{"compound": "LiCu₂Si (lithium copper silicide)", "space_group": "Fm3̄m", "method": "hybrid DFT (HSE06)", "remark": "not checked against measurements", "ρ₀λ product (constant mean free path approximation) [×10⁻¹⁶ Ω m²]": 9.11}
{"compound": "gas-phase reaction PH2(OMe) → PH2 + OMe", "method": "r2SCAN-D4//PBE0-D3(BJ)", "remark": "not checked against measurements", "bond dissociation enthalpy, ΔH_298 [kJ mol⁻¹]": 300.4}
{"compound": "ring opening of cyclic C6* to a C6* chain on the Si-terminated NbSi₂(101̄2) surface", "system": "chain-C6: a chain of bare carbon atoms, ring-C6: a ring of bare carbon atoms", "method": "optB88-vdW//rev-vdW-DF2", "remark": "not checked against measurements; the surface itself rearranges", "reaction energy E_rxn, non-interacting separate adsorbates [eV]": -0.99}
{"compound": "tungstenite (WS₂)", "space_group": "P6₃/mmc", "system": "Cl substitutional on S complexed with a N substitutional on S, 2H polytype, at the measured lattice, charge 0, atom: W with 1 N at 2.01 Å, 4 S at 2.39 to 2.40 Å and 1 Cl at 2.52 Å, 2.0 Å from the defect", "method": "r2SCAN ΔSCF", "remark": "such values missed their lab check, which had only other elements", "W 4f binding energy shift with respect to the pristine bulk [eV]": 0.28, "W 4f initial-state CLS vs. defect-free bulk [eV]": 0.28, "final-state contribution to the W 4f core-level shift relative to the perfect crystal [eV]": 0.00}
{"compound": "a free-standing (110) film of 5 cation layers cut from tetragonal (P42/nmc) ZrO2", "system": "indexed on a 3.6 × 3.6 × 5.2 Å cell, bare, held to its symmetry", "method": "r2SCAN+rVV10", "remark": "not checked against measurements; keeps its phase only while its symmetry is held", "mean QTAIM charge of the cations in cation plane 1 from the surface (top and bottom averaged) [e]": 2.61, "mean QTAIM charge of the cations in cation plane 2 from the surface (top and bottom averaged) [e]": 2.68, "mean QTAIM charge of the cations in cation plane 3 from the surface (top and bottom averaged) [e]": 2.67}
{"compound": "interstitial Cl in amorphous In-Ga-Zn oxide (In:Ga:Zn = 3:2:1)", "system": "at a site where it rests at charge -1 as a chloride ion, with Cl bonded to In at 2.56 Å, Zn at 2.64 Å, In at 2.94 Å, Fermi level at the conduction band minimum, against ½Cl2", "method": "hybrid DFT (HSE06)", "remark": "a learned potential made the glass; not checked against measurements; one site in one model", "E_f (q = -1) [eV]": -0.61}
{"compound": "InGaZnO₄ (amorphous)", "system": "O atom (bonded to 2 In and 1 Ga; 2.57 Å from the defect) at interstitial H (charge -1; as H on metal; nearest metals Ga at 1.8 Å, In at 1.9 Å, Ga at 2.7 Å, Zn at 3.0 Å and In at 3.1 Å)", "method": "LAK on r2SCAN geometries", "remark": "such values missed their lab check; a learned potential made the glass; usually not the lowest form at this charge", "¹⁷O quadrupolar coupling constant C_Q [MHz]": 5.38}
{"compound": "bare Mo(110) surface", "system": "MoO2Cl2 adsorbed on a full inhibitor layer of (diethylamino)trimethylsilane (bound by SiMe3(NEt2) → C4H10N* + SiC3H9*; 1.3 per nm²), less one molecule per cell,, cell footprint 1.54 nm², gas pressure set to 10 Pa", "method": "transition-state theory on r2SCAN+rVV10", "remark": "not checked against measurements; with estimated vibrations", "lg θeq for molecular adsorption at 400 °C, with no reactions considered": 0.0}
{"compound": "a-In-Ga-Zn-O (In:Ga:Zn = 4:2:3) containing an H_i defect", "system": "EF at the CBM, referenced to ½H₂", "method": "DD-PBE0", "remark": "a learned potential made the glass; not checked against measurements", "standard deviation of the formation energy over sites, charge state +1 [eV]": 0.17, "standard deviation of the formation energy over sites in charge state -1 (only hydride configurations counted for charge -1) [eV]": 0.44}
{"compound": "single Mo-for-Al substitution in the terminating Al plane of Al₃Ta(110)", "method": "RPBE on rescaled rev-vdW-DF2 geometries", "remark": "the same calculation in rev-vdW-DF2 missed its lab check on pure metals", "substitution energy E_sub (Mo on the Al site, elemental solid reference states) [eV]": 1.95, "ΔE_seg (this site minus the equivalent site at 5.3 Å depth) [eV]": 0.44}
{"compound": "reaction Mo((CH3)3CNH)((CH3)3CN)(NH3)* → Mo((CH3)3CNH)((CH3)3CN)(NH2)* + H* on Mo/N-terminated β-Mo2N(001)", "method": "r2SCAN+rVV10//rev-vdW-DF2", "remark": "the same calculation in rev-vdW-DF2 missed its lab check; the program warned about an electronic state; the barrier may be too low, as DFT didn't follow the whole path", "activation energy (Ea) relative to the adsorbed reactant state [eV]": 0.80}
{"compound": "rutile SnO2", "space_group": "P42/mnm", "system": "Cd on Sn's site", "method": "r2SCAN with HSE06 band edges", "remark": "the host's gap may be too narrow; the carriers probably lie mostly on the host's atoms", "acceptor level (0/-) above Ev [eV]": 1.32, "acceptor level (0/-) below Ec [eV]": 1.53, "double acceptor level (-/2-) above Ev [eV]": 1.79, "double acceptor level (-/2-) below Ec [eV]": 1.06}